Simulation summary

With DFT (r2SCAN), we obtain for AlMnKF6 (space group Imma, No. 74) a highest spin moment of any atom of 4.630 μ_B.